Computed values

compound & symmetry & case & method & formation energy from the elements [eV atom⁻¹] & lab value \\
\hline
Al₅Fe₁₁O₂₄ & P1 & - & DFT-r2SCAN & -2.14 & - \\
Ga₃Te₂Se & C2/m & - & DFT-r2SCAN & -0.51 & - \\
PaOF₃ & P2/m & - & r2SCAN+rVV10 & -3.94 & - \\
TaTe2Br6 & P-1 & - & r2SCAN+rVV10 & -0.72 & - \\
Cr(IO3)3 & P63 & - & DFT-r2SCAN & -0.70 & - \\
ScRbCs₂Cl₆ & P2₁/c & - & r2SCAN+rVV10 & -2.47 & - \\
GaHg₂CuO₄ & P2/m & - & DFT-r2SCAN & -0.75 & - \\
ordered W₀.₅Mo₀.₅O₃ & P1 & - & DFT-r2SCAN & -2.17 & - \\
InIrS3 & Fddd & no spin & DFT-r2SCAN & -0.58 & - \\
Fe₂OF₄ & P2/m & - & r2SCAN+U & -2.39 & - \\
CuAlSi2N4 & Pc & - & DFT-r2SCAN & -1.07 & - \\
CdI2-type platinum(IV) oxide & - & - & r2SCAN+D4 & -0.59 & PtO2 (phase not stated): formation enthalpy -134 kJ/mol (298 K) \\
TeI₂Br₂ & P-1 & - & r2SCAN+rVV10 & -0.26 & - \\
Hf2FeP2 & P63/mmc & no spin & DFT-r2SCAN & -1.00 & - \\
ReTaRbO₆ & Imma & - & r2SCAN+rVV10 & -2.40 & - \\
U₂La₂O₉ & P-3m1 & - & r2SCAN+U & -3.26 & - \\